First-principles data

Calculations on a (112̄0) slab of MgAu₈ intermetallic (P6̄2m) with DFT (r2SCAN) yield a surface energy of 0.86 J/m². With DFT (r2SCAN), we obtain for barium platinum silicide (BaPtSi) (P2₁3) a net moment of 0.00 μB per atom. With DFT (r2SCAN), we obtain for Ir₂GaBi₂ intermetallic (P3̄m1) a net moment of 0.00 μB per atom. Calculations on PaGeTe (P4/nmm) with DFT (r2SCAN) yield a net moment of 0.00 μB per atom. With VASP (PBEsol with hybrid band edges), we obtain for GaAs, doped with 10^18.8 cm⁻³ Zn, grown at 600 °C with anion share 0.33 and 10^−1 bar of hydrogen, annealed at 475 °C a log10 of the holes per cm³ of 18.80, an acceptor level of 0.0223 eV and a supersaturation of -0.122 eV. With DFT (r2SCAN), we obtain for PdBe₃Al₂ intermetallic (R3̄m) a net moment of 0.00 μB per atom. With r2SCAN+rVV10, we obtain for a (111) slab of thorium gold arsenide (ThAuAs) (P4/nmm) a surface energy of 1.05 J/m². With DFT (r2SCAN), we obtain for anhydrite (CaSO4) (Cmcm) an energy of formation of -2.39 eV per atom. In the lab, it shows a formation enthalpy of -342.4 kcal/mol (anhydrite, 298 K). With HSE06+D3, we obtain for cesium lithium oxide (CsLiO) (P4/nmm) a calculated band gap of 4.00 eV. With DFT (r2SCAN), we obtain for gold thallium phosphide (Au₂TlP₂) (Cmcm) a net moment of 0.00 μB per atom. Calculations on the (010) surface of CrB-type ZrAl (Cmcm) with DFT (r2SCAN) yield a surface energy of 1.91 J/m². With DD-r2SCANH, we obtain for MgNiF6 (R-3) an excess of the least direct gap over the band gap by DD-r2SCANH of 0.04 eV.